{"compound": "*CH2NH2 → *CHNH2 + *H on Ni2Al3(10-11) (Al-terminated)", "method": "optB88-vdW//rev-vdW-DF2", "remark": "the same calculation in rev-vdW-DF2 missed its lab check", "E_a from the adsorbed reactant [eV]": 1.59}